Computed values

Calculations on the gas-phase formation of SnCl2I2 and HCl from SnCl3I and HI by protonolysis with ωB97X-D3(BJ) yield a d(Sn–I) of the new bond in the first product of 2.60 Å, a Mayer bond order of the new Sn-I bond in the first product of 1.09, a Sn Hirshfeld charge (first product) of 0.42 e, a length of the newly formed H–Cl bond in the second product of 1.28 Å and a Mayer bond order of the second product's new hydrogen–chlorine bond of 0.99.